Simulation summary

crystal  case  theory  remark  trap energy ET − EV for the +1/0 transition, with respect to the a-In₂O₃ valence band [eV]
vacant O site near the boundary between non-crystalline HfO₂ and non-crystalline In₂O₃  3.7 Å into the amorphous In2O3 from interface 1, at a site bonded to 3 In  TASK  one site in one model; a metastable level in HSE06; the glass itself may hold the carrier; the same calculation in HSE06 missed its lab check  0.80